We ran ωB97X-D3(BJ) on the product-side complex in the gas-phase protolytic ligand exchange Ir(OH)<sub>2</sub>F<sub>4</sub> + H<sub>2</sub>O → Ir(OH)<sub>3</sub>F<sub>3</sub> + HF (quartet) and found that its length of the Ir–F bond that is cleaved in the reaction is 3.58 Å, its MBO of the Ir–F bond that breaks in the reaction is 0.03, its length of the H–O bond that is cleaved in the reaction is 3.62 Å, its MBO of the H–O bond that breaks in the reaction is 0.00, its Ir–O distance (bond formed in the reaction) is 1.87 Å and its MBO(Ir–O) for the bond formed during the reaction is 1.15.